We ran r²SCAN+rVV10 on the band of the bend of CH bonded to two C and Hf (mixed with the C-C stretch of CH bonded to two C and Hf; the 3rd highest in wavenumber of 5 such; 8 modes per cell) at the reacting site after the step O-Hf(C5H5)2Cl* + H2O → O-Hf(C5H5)2(OH)* + HCl (earlier: HfCp2Cl2 binds at O-H and loses Cl as HCl) on α-cristobalite SiO2(101) with 4.9 single silanols per nm² (1.6 nm² cell) (remark: such values missed their lab check in r2SCAN+rVV10; the product may have lower forms) and found that its intensity-weighted band center in the harmonic approximation is 1075 cm^-1 and its harmonic freq. (deuterated, H → D) is 772 cm^-1. We ran HSE06 at r²SCAN's lattice on a native oxygen interstitial (O_i) in rock-salt magnesia (charge 0, D3d symmetry, local vibrational mode: the only one, mainly a stretch of O-O) (remark: its lab check passed, but had no case like this) and found that its mode frequency (harmonic) is 1189 cm^-1.